PBE0-D3(BJ)//ωB97X-D3(BJ) predicts that the gas-phase dissociative electron attachment e⁻ + WF2Cl3 → WFCl3 + F⁻ (remark: not checked against measurements) has a minimum energy thermochemically required for the reaction at 0 K of 1.28 eV. r²SCAN+rVV10//rev-vdW-DF2 predicts that the reaction Mo(PhEt)2(g) + 22/3 (CH3)2NNH2(g) → Mo(s) + 22/3 CH3NCH2(g) + 22/3 HCN(g) + 26/3 CH4(g) (PhEt: ethylbenzene) (remark: this method missed its lab check, putting depositions too far uphill) has a reaction energy without zero-point or thermal corrections of 5.90 eV, a Gibbs free energy change at 200 °C for gaseous reactants and products each at 1 bar of -7.46 eV, a Gibbs free energy change at 300 °C for gaseous reactants and products each at 1 bar of -9.88 eV and a Gibbs free energy change at 400 °C for gaseous reactants and products each at 1 bar of -12.29 eV. r²SCAN+rVV10 predicts that silicon dangling bond with two N neighbors and one O neighbor, near the interface between Si(001) and Si4O5N2 (4.1 Å into the amorphous Si4O5N2 from interface 1, total charge 0, reaction: Si-H + HF → Si-F + H2) (remark: one path at one site in one model; an end point may not be fully relaxed; the products have a lower arrangement; not checked against measurements) has a ΔE_rxn of -0.84 eV. DFT-r2SCAN predicts that HfO2 in the polar orthorhombic Pca2_1 structure with Gd replacing 12.5% and Ge replacing 6.25% of the cations, charge-balanced by vacancies on 3.12% of the O sites (zero external stress, one Hf26Gd4Ge2O62 SQS supercell, one domain, index 1 for the long axis and 3 for the polar axis, pointing along P relative to fluorite) (remark: not checked against measurements) has a piezoelectric charge constant d33 of -1.1 pm/V, a piezoelectric charge constant d31 of -0.3 pm/V, a piezoelectric charge constant d32 of -1.4 pm/V, a piezoelectric charge constant d15 of 3.0 pm/V, a piezoelectric charge constant d24 of 15.2 pm/V and an effective piezoelectric coefficient d33,f of a clamped film along c of -1.74 pm/V.